Ba2Cu2ZrSe5 (C2/m)
functional: an optimally tuned hybrid with spin-orbit coupling
theoretical band-gap energy: 0.94 eV

potassium sodium chloride KNaCl2 (R-3m), (10-17)-oriented surface
functional: DFT-r2SCAN
surface energy γ: 0.26 J m-2

BaMg2Ag3 (Cmcm)
functional: DFT-r2SCAN
net spin moment: 0.00 μB/atom

Ca-Au-Bi compound Ca3Au2Bi2 (Cmmm), (061)-oriented surface
functional: DFT-r2SCAN
vacuum work function: 3.54 eV

BaMgTe2 (Pnma)
functional: DFT-r2SCAN
G-modulus: 17 GPa
elastic modulus: 42 GPa

Ti-Mo-Pb compound Ti2MoPb (P4/mmm)
functional: DFT (LDA)
mean atomic volume: 16.9 Å^3/atom

dizirconium carbide (P-3m1), (0001)-oriented surface
functional: DFT-r2SCAN
vacuum work function: 3.73 eV

Ag2CdSiTe2Se2 (Fmm2)
functional: DFT-HSE06
theoretical band-gap energy: 0.93 eV

L11 PdAg
functional: r²SCAN+rVV10
crystal density: 11.35 g/cc
decomposition energy (negative if stable): -9 meV per atom
cohesive energy per atom: 3.88 eV atom⁻¹
DOS at E_F: 0.48 per eV per atom

samarium manganese silicide SmMnSi2 (Cmcm)
functional: DFT-r2SCAN
lowest formation energy of an A_B + B_A antisite defect pair: 1.60 eV

trirutile nickel tantalate
functional: DFT-HSE06
theoretical band-gap energy: 4.43 eV

TlSbO3 (R-3)
functional: a search for surface states (r²SCAN)
theoretical in-gap extent of unoccupied surface states below the bulk CBM: 0.04 eV
theoretical in-gap extent of occupied surface states above the bulk VBM: 0.00 eV
theoretical energy range of the band gap covered by surface states: 0.04 eV